O vacancy near the a-HfO2/monolayer-WS2 interface, d = 5.2 Å from interface 1 into a-HfO2, local coordination 4 × Hf | r²SCAN+rVV10 (remark: one site in one model; one charge is only metastable; the same calculation in HSE06 missed its lab check) | E_t − E_V (+1/0, ML WS2): 1.88 eV